First-principles data

* Ru(0001) (clean) vs. a-SiO$_{2}$ (4.1 OH nm⁻²), initial uptake of bis(cyclopentadienyl)ruthenium with no inhibitor, 10 Pa precursor partial pressure: transition-state theory on r²SCAN+rVV10 (no better than guessing on published processes) (remark: this method missed its lab check on sticking probabilities; first steps on ideal surfaces, not a film's selectivity; one patch of a glass that a learned potential made; the slab has a lower form; this approach missed its lab check on selectivity; uptake on Ru(0001) may be too high) lg of the substrate-to-substrate uptake rate ratio, Ru(0001) divided by SiO$_{2}$, T = 150 °C 18.2, lg of the substrate-to-substrate uptake rate ratio, Ru(0001) divided by SiO$_{2}$, T = 250 °C 14.6, lg of the substrate-to-substrate uptake rate ratio, Ru(0001) divided by SiO$_{2}$, T = 350 °C 12.2